DFT results

With DFT (r2SCAN), we obtain for Na4BaO3 [R-3] a magnetic moment per atom of 0.0 μ_B/atom.

Calculations on CsLiY2O4 [P6_3/mmc] with DFT (r2SCAN) yield a magnetic moment per atom of 0.0 μ_B/atom.